Computed values

[HSE06 on r2SCAN geometries] amorphous InGaZnO4 (cooled at 270 K/ps), Ga atom (neighbours O at 1.87, 1.88 and 1.91 Å; H at 1.52 Å; nearest metal Ga at 2.89 Å; 1.52 Å from the defect) at interstitial H (charge -1; as H on metal; nearest metals Ga at 1.5 Å, Zn at 2.5 Å, In at 2.6 Å, Zn at 2.9 Å and In at 3.3 Å) (remark: such values missed their lab check; a learned potential made the glass; usually not the lowest form at this charge): C_Q(⁷¹Ga) = -36.6 MHz, electric field gradient asymmetry parameter = 0.55